{"compound": "Zn5Ag4Mo", "space_group": "P4/mmm, no. 123", "method": "a learned potential, Reuss's bound at 300 K, on a structure that the potential relaxed and DFT didn't", "Reuss bulk modulus at 300 K from a machine-learning interatomic potential [GPa]": 111.8}
{"compound": "Sr2Rh3As", "space_group": "R-3m", "method": "PBE", "computed E_g [eV]": 0.00}
{"compound": "SnTiO4", "space_group": "I41md, no. 109", "system": "temperature: 300", "method": "Boltzmann equation in PET-MAD, on a structure that the potential relaxed and DFT didn't", "isotropic average of the lattice thermal conductivity κ_l at 300 K from MLP-based BTE calculations [W m⁻¹ K⁻¹]": 4.92, "lattice thermal conductivity (LTC) along the highest-LTC direction, MLFF-based BTE, 300 K [W m⁻¹ K⁻¹]": 6.53, "min. principal κ_L (300 K, BTE, MLIP) [W m⁻¹ K⁻¹]": 4.11, "ratio of maximum to minimum directional lattice thermal conductivity at 300 K from the Boltzmann transport equation with a machine learning interatomic potential": 1.59, "mean phonon thermal conductivity κ_ph at 300 K for isotopically pure material (Boltzmann transport, machine-learned force field) [W m⁻¹ K⁻¹]": 4.94, "mean frequency-normalised phonon linewidth at 300 K from MLIP-based Boltzmann transport [%]": 4.7}
{"compound": "YbB2C2", "space_group": "Pbcn, no. 60", "method": "r²SCAN", "calculated density [g/cm3]": 6.63, "energy relative to competing phases [meV/atom]": 108, "E_coh [eV atom⁻¹]": 6.33}